DFT results

[r²SCAN+rVV10] α-cristobalite SiO2(101) with 4.9 single silanols per nm², band of the O-H stretch of weakly hydrogen-bonded OH bonded to Hf and Si (one mode per cell) at the reacting site after the step O-HfCl3* + tBuOH → O-HfCl2(OtBu)* + HCl (earlier: HfCl4 binds at O-H and loses Cl as HCl), 1.6 nm² cell (remark: not checked against measurements; the product may have lower forms): surface-normal component of the infrared intensity per cell = 2.0 km/mol